DFT results

Sr3AlSb3 (space group Cmce); HSE06 hybrid DFT; calculated smallest valence-to-conduction band separation at the same k-point 1.05 eV [experiment: band gap = 0.7 eV]